{"formula": "SbVO4", "sg": "I41/a, no. 88", "xc": "r²SCAN", "effective mass of electrons [m0]": 0.90}
{"formula": "PtSn3S8", "sg": "R-3m, no. 166", "xc": "LAK", "effective mass of electrons [m0]": 0.48}
{"formula": "GaAlIn2S4", "sg": "C2, no. 5", "xc": "WC", "remark": "doubtful: the gap is so narrow that the bands may be inverted", "effective mass of electrons [m0]": 0.25}
{"formula": "V7TiO16", "sg": "P1, no. 1", "xc": "HSE06", "effective mass of electrons [m0]": 1.13}
{"formula": "Al2Ga4PSb5", "sg": "R3, no. 146", "xc": "r²SCAN", "effective mass of electrons [m0]": 0.05}
{"formula": "Sn2ZrS5Se", "sg": "Cm, no. 8", "xc": "LDA", "remark": "doubtful", "effective mass of electrons [m0]": 1.03}
{"formula": "Lu4Ba3O9", "sg": "R3, no. 146", "xc": "r²SCAN", "effective mass of electrons [m0]": 0.49}
{"formula": "Al2Ga3N2P3", "sg": "I-4m2, no. 119", "xc": "r²SCAN", "effective mass of electrons [m0]": 0.16}
{"formula": "CsMgP", "sg": "P4/nmm", "xc": "LDA", "remark": "doubtful: the result may owe much to the strain of another method's geometry", "effective mass of electrons [m0]": 0.17}
{"formula": "SnGa2MgN4", "sg": "Pmm2, no. 25", "xc": "r²SCAN", "effective mass of electrons [m0]": 0.15}
{"formula": "GaYN2", "sg": "P3121, no. 152", "xc": "PBEsol", "effective mass of electrons [m0]": 0.45}
{"formula": "Al4PN3", "sg": "Pm-3m", "xc": "LAK", "effective mass of electrons [m0]": 0.28}
{"formula": "TiCl2", "sg": "R3m, no. 160", "case": "two-dimensional (2D) nanosheet, 3 layers thick", "xc": "LDA", "effective mass of electrons [m0]": 1.34}
{"formula": "IrMgRbCl6", "sg": "P312, no. 149", "xc": "PBEsol", "remark": "doubtful", "effective mass of electrons [m0]": 5.37}
{"formula": "InPS2Se2", "sg": "C2", "xc": "PBEsol", "effective mass of electrons [m0]": 0.87}
{"formula": "MoWZn2N4", "sg": "P-6m2, no. 187", "xc": "PBEsol", "remark": "doubtful: the gap is so narrow that the bands may be inverted", "effective mass of electrons [m0]": 0.48}